Crystal, Symmetry, Case, Theory, Remark, Energy cost of forming a single kink [meV], "Mean thermal kink spacing x_0 (independent-kink estimate, 25 °C) [nm]", "Mean thermal kink spacing x_0 (independent-kink estimate, 200 °C) [nm]", "Mean thermal kink spacing x_0 (independent-kink estimate, 400 °C) [nm]"
Pt, Fm-3m, "kink in the A step (close-packed, with a square microfacet) on the (111) surface, unreconstructed, from the vicinal (659) surface with kinks 9.7 Å apart and terraces 9.1 Å wide", r2SCAN+rVV10 on rescaled PBEsol geometries, this method missed its lab check, 171, 110, 9.5, 2.9